DFT results

With rev-vdW-DF2, we obtain for Mo(C6H6)2 adsorbed on Mo(110) precovered with 4.6 O per nm² (1.75 nm² cell) a smallest bond length between C of the adsorbate and Mo of the surface of 2.27 Å, a length of the longest Mo-C bond within the adsorbed species of 2.50 Å and a r_max(C–C), adsorbate-internal bonds of 1.49 Å.
Calculations on the reaction MoF6 → MoF5* + F* at a full inhibitor layer of pyridine (bound by pyridine → C5H4N* + ½ H2; 4.5 per nm²) on pristine (100) surface of TiN (cell footprint 1.78 nm², gas pressure set to 10 Pa) with transition-state theory on optB88-vdW//r²SCAN+rVV10 (remark: not checked against measurements; each molecule is taken to wait as the bound ion; from a constrained structure, not a true saddle; its electronic state is in doubt; the adsorbed precursor is ionized, so this holds only at about one per cell; the top may be a constrained point on the way into the layer; with estimated vibrations) yield an Arrhenius activation energy for reaction from the adsorbed state (400 °C) of 1.05 eV, a log10[k(400 °C)/s⁻¹] for the adsorbed precursor state reacting of 4.3 and a log10 of forward reaction events per site per second at 400 °C, disregarding the reverse reaction of 3.9.
Calculations on the step from cyclo[C(C)CHCHCHCH]* and O* (initial state) to cyclo[C(C)CCHCHCH]* and OH* (final state) on the Ir(111) facet with rev-vdW-DF2 yield a d_TS(C-H), breaking bond of 1.34 Å, a TS H···O distance (bond formation) of 1.28 Å, a magnitude of the imaginary vibrational wavenumber at the saddle point, slab kept rigid of 1273 cm-1, a net Bader charge on the adsorbate in the activated complex of -1.00 e and a ZPVE correction to the forward barrier height of -0.14 eV.
Calculations on the reaction Ru(EtCp)2* → Ru(cyclo[C(CHCH3)CHCHCHCH])(EtCp)* + H* on Ru(10-11) with rev-vdW-DF2 yield a d_TS(C-H), breaking bond of 1.46 Å, a magnitude of the imaginary vibrational wavenumber at the saddle point, slab kept rigid of 778 cm-1, a net Bader charge on the adsorbate in the activated complex of -0.29 e and a ZPVE correction to the forward barrier height of -0.16 eV.
With rev-vdW-DF2, we obtain for Al(CH3)3F adsorbed on Al-terminated γ-TiAl(110) (remark: this method missed its lab check) a formation energy taking Al(s), CH4(g), HF(g) and H2(g) as the reference states of -0.54 eV.
Calculations on a pair of neutral Li and Hg atoms in vacuum (lowest state found, classical two-body scattering using the repulsive portion of V(R), COM collision energy) with scalar-relativistic r²SCAN (remark: not checked against measurements) yield a momentum-transport cross section for collisions at 100 eV of 2.35 Å², a momentum-transport cross section for collisions at 300 eV of 1.24 Å², a momentum-transport cross section for collisions at 1000 eV of 0.553 Å² and a momentum-transport cross section for collisions at 3000 eV of 0.234 Å².
Calculations on initially bare Ge(100), with buckled dimers (p(2×2)), after adsorbing 6.3 F per nm² (1.28 nm² cell) with r²SCAN+rVV10 (remark: from a provisional projection) yield a ⟨ICOHP⟩ of F–Ge bonds, added F bound to 1 Ge of -7.13 eV and a mean ICOBI per F–Ge bond, added F with 1 Ge neighbors of 0.70.
Calculations on a Si atom (in Cl3Si; bonded to 3 Cl, and to O of the surface) of the adsorbed product of the step O-H* + SiCl4 → O-SiCl3* + HCl on hydroxylated (0001) surface of α-Al2O3 with a bridging OH density of 15.3 nm⁻² (surface coverage 0.73 nm⁻²) with r²SCAN ΔSCF on r²SCAN+rVV10 geometries (remark: its lab check passed, but had no case like this; the product may have lower forms) yield a BE(Si 2p3/2) relative to E_vac of the surface prior to adsorption (single-line experimental calibration) of 107.77 eV.
With RPBE, we obtain for a substitutional lithium impurity at the tantalum site in theta-tantalum nitride (remark: not checked against measurements) a lowest eigenvalue of the elastic dipole tensor (positive for lattice expansion) of -14.1 eV, a second-largest principal component of the elastic dipole tensor (positive if the defect expands the lattice) of -0.4 eV and a largest principal value of the elastic dipole tensor (positive for lattice expansion) of -0.4 eV.
Calculations on a kink in the A step (close-packed, with a square microfacet) on the (111) surface of Cu (Fm-3m) (unreconstructed, from the vicinal (659) surface with kinks 8.8 Å apart and terraces 8.3 Å wide, for the Cu atom with 6 neighbours within 3.03 Å) with GGA-PBEsol yield an atomic shift from the bulk-truncated position perpendicular to the vicinal plane (positive toward the vacuum) of -0.16 Å, an average relative bond-length change Δd/d_bulk of -2.9 % and a centroid of the occupied d-projected DOS with respect to E_F of -2.33 eV.
Calculations on substitutional Zn on the Sc site at the Σ5 (210)[001] symmetric tilt grain boundary in L1₂-ordered Al3Sc (solute concentration at the boundary of 1 atom/1.12 nm²) with GGA-PBEsol (remark: not checked against measurements) yield an effect of solute on work of separation, per solute atom, Rice-Wang (positive = cohesion-enhancing, negative = embrittling), ground-state solute site on either fracture surface of -0.14 eV.
Calculations on the etch step (*O)2SiF2 + FNO(g) → (*O)SiF3 + *ONO (FNO breaking the Si-O back bond) on hydroxylated α-quartz SiO2(0001) (9.7 geminal silanols/nm²) (1.44 nm² surface cell) with transition-state theory on rev-vdW-DF2//r²SCAN+rVV10 (remark: r2SCAN+rVV10 missed its lab check on barriers; a lower path may exist) yield a common logarithm of the rate in s⁻¹ per empty site for crossing the barrier from the gas at 1 Torr and 25 °C of -11.6, a common logarithm of the rate in s⁻¹ per empty site for crossing the barrier from the gas at 1 Torr and 250 °C of -6.5, a common logarithm of the rate in s⁻¹ per empty site for crossing the barrier from the gas at 1 Torr and 600 °C of -3.6, a log10(k/s⁻¹) for barrier crossing from the adsorbed state at 25 °C of -6.6, a log10(k/s⁻¹) for barrier crossing from the adsorbed state at 250 °C of 0.9 and a log10(k/s⁻¹) for barrier crossing from the adsorbed state at 600 °C of 4.8.
Calculations on Al(CH3)F2/RuAl(100) (Al-terminated) with detailed balance with unit sticking on RPBE//rev-vdW-DF2 (remark: the same calculation in rev-vdW-DF2 missed its lab check on binding energies) yield a log10 of the desorption rate constant in s⁻¹ at 200 °C of 0.1, a log10 of the desorption rate constant in s⁻¹ at 300 °C of 3.2 and a log10 of the desorption rate constant in s⁻¹ at 400 °C of 5.3.
Calculations on the gas-phase reaction WCl5 + NH3 → WCl4(NH2) + HCl with transition-state theory on ωB97M-V//PBE0-D3(BJ) (remark: not checked against measurements; spin-orbit coupling is treated only roughly; the barrier from the reactants' complex may be much higher) yield a log10 of the effective first-order rate constant in s⁻¹ for 100 Pa of coreactant at 200 °C of 0.5, a log10 of the effective first-order rate constant in s⁻¹ for 100 Pa of coreactant at 300 °C of 0.9 and a log10 of the effective first-order rate constant in s⁻¹ for 100 Pa of coreactant at 400 °C of 1.2.
With DD-PBE0 on HSE06 geometries, we obtain for As on O's site in beta-Ga2O3 (C2/m) (charge 0, spin 1/2, on the O site with 3 Ga at a mean 1.91 Å, about Cs symmetry, nucleus: Ga with 3 O at 1.83 to 1.84 Å and 1 As at 2.26 Å, 2.26 Å from the atom with the most spin) (remark: this charge is never the stable one; the isotropic part lacks core polarization) a ⁶⁹Ga isotropic hyperfine coupling of -56.2 MHz and an axial hyperfine coupling constant b of ⁶⁹Ga (with A∥ = a + 2b) of 3.80 MHz.
With r²SCAN, we obtain for R3m-structured InGaZnO4 with 7.7×10²⁰ Al atoms per cubic centimeter in place of 6.25% of its Ga atoms (Ga and Zn occupying separate layers, ordered neutral dopants, lattice vectors from the r2SCAN-relaxed undoped crystal) (remark: not checked against measurements) a mean linear strain ε_lin if the fixed-cell constraint were released of -0.095 %, a fractional change in the c lattice constant if the supercell were relaxed of -0.039 %, a stress-free strain perpendicular to c of -0.123 %, a linear lattice strain per unit dopant concentration of -1.24 Å3 and a calculated lattice-strain component of ΔE_g upon doping of 0.010 eV.
Calculations on a Zn atom (bonded to 4 O; 3.97 Å from the defect) at an O vacancy (charge +2; the missing O was bonded to 2 In and 1 Zn; nearest metals In at 2.2 Å, Ga at 2.4 Å, Zn at 2.7 Å, Ga at 3.0 Å and In at 3.0 Å) in glassy InGaZnO4 with r²SCAN (remark: such values missed their lab check; a learned potential made the glass) yield a ⁶⁷Zn NQCC (C_Q) of 25.8 MHz and an asymmetry η_Q of the quadrupole coupling tensor of 0.24.
Calculations on the gas-phase reaction BH3(NHMe2) → BH3 + HNMe2 with ωB97M-V//PBE0-D3(BJ) (remark: this method missed its lab check) yield an enthalpy of bond dissociation at 298 K of 152.0 kJ mol⁻¹, a reaction free energy at 298 K and 1 bar of 106 kJ mol⁻¹, a reaction free energy at 500 K and 1 bar of 74 kJ mol⁻¹ and a reaction free energy at 700 K and 1 bar of 43 kJ mol⁻¹.
With ωB97M-V/SMD//B3LYP-D4, we obtain for Ge–Sn bond cleavage in GeF3-SnH3 (a cluster model of GeSn) by HF in aqueous solution (associative attack at 1 molar etchant, with 3 more water molecules included explicitly) (remark: this method missed its lab check) a maximum Gibbs energy rise from the reactants or any minimum to a later transition state at 25 °C of 187.6 kJ mol⁻¹, a log10 of the Eyring rate constant per bond (s⁻¹) at 25 °C and 1 M etchant of -20.1 and a per-bond log_10(k_TST/L mol⁻¹ s⁻¹) at 25 °C in the dilute limit of -20.1.
Calculations on a substitutional magnesium impurity at the tin site in alpha-tin monoxide with r²SCAN+rVV10 with HSE06 band edges (remark: this method missed its lab check) yield a stable dopant charge state q (the only one) of 0.00 e.
Calculations on a carbon–nitrogen defect pair (C_i–N_i) in 4H-silicon carbide (4H polytype, charge -1, C1 symmetry, local vibrational mode: the 2nd highest of 7, shared by the defect's N and C) with r²SCAN yield a harmonic frequency ω of 1253 cm-1, a harmonic vibrational frequency with the defect's ¹⁴N replaced by ¹⁵N of 1239 cm-1 and a vibrational frequency in the harmonic approximation with the defect's C labelled as ¹³C rather than ¹²C of 1230 cm-1.
Calculations on the gas-phase dissociative electron attachment e⁻ + AsOF3 → AsOF2 + F⁻ with PBE0-D3(BJ)//ωB97X-D3(BJ) (remark: not checked against measurements) yield a thermochemical onset at 0 K of 0.92 eV.
Calculations on a substitutional rhodium impurity in Si (silicon) (charge 0, spin 1/2, about C3v symmetry, nucleus: Si with 4 Si at 2.34 to 2.35 Å, 2.34 Å from the atom with the most spin, mean of 3 alike) with HSE (remark: sensitive to the k-mesh; the isotropic part lacks core polarization) yield a ²⁹Si Fermi contact term of 3.79 MHz and an axial component b of the ²⁹Si hyperfine tensor (A∥ = a + 2b) of 0.53 MHz.
Calculations on the formation of the CHF2CFCF3⁺/F⁻ ion pair in electron collisions with free CF3CF2CHF2 molecules (parent molecule: 1,1,1,2,2,3,3-heptafluoropropane) with PBE0-D3(BJ)//ωB97X-D3(BJ) (remark: not checked against measurements) yield a thermochemical onset at 0 K of 11.34 eV.